Computed values

Crystal & Symmetry & System & Method & Lowest optical phonon frequency at Γ (imaginary shown as negative) [cm⁻¹] \\
\hline
W2Ta2GeSi7 & Pm & - & MACE-MPA-0 (machine-learned potential) & 112.6 \\
MgPbSSe & R3m & - & PET-OMAD-S (machine-learned potential) & 27.43 \\
VSi & Cmmm & - & DFT-PBE & -73.20 \\
InB3O6 & C2 & in the unit cell of BiB3O6 & DFT-PBE & 136.2 \\